1. Zr2CoSi (No. 26): DFT-PBEsol energy of formation -0.70 eV/atom
2. VMoNbS6 (No. 8), freestanding sheet, 1 monolayer: r2SCAN-L (remark: doubtful: it includes the strain energy of another functional's geometry) energy of formation -1.03 eV/atom
3. Cs2K2CdAs2 (No. 166): DFT-HSE06 energy of formation -0.47 eV/atom
4. Y4AsTe3 (I4/mmm): DFT-HSE06 (remark: doubtful: it includes the strain energy of another functional's geometry) energy of formation -1.61 eV/atom
5. SrEuAg2Cu2Ge4 (C222): DFT-r2SCAN energy of formation -0.38 eV/atom
6. GeS2 (No. 14): HSE06+D3(BJ) (remark: doubtful: it includes the strain energy of another functional's geometry) energy of formation -0.48 eV/atom; vs observed: GeS2 (phase not stated): formation enthalpy -0.4332 eV/atom (298 K)
7. AcOCl (No. 129): MACE-MPA-0 (machine-learned potential) energy of formation -3.32 eV/atom
8. CsAgBr2 (No. 129): DFT-r2SCAN energy of formation -1.36 eV/atom
9. BaAu2Bi4 (No. 136): DFT-r2SCAN energy of formation -0.34 eV/atom
10. Y3CoTe (P21/m): vdW-DF2 (remark: doubtful: it includes the strain energy of another functional's geometry) energy of formation -0.57 eV/atom
11. Pt2NiPd5Ge4Si4 (I4mm): DFT-PBEsol energy of formation -0.51 eV/atom
12. Sc3Ag2Ga4 (No. 12): DFT-PBEsol energy of formation -0.54 eV/atom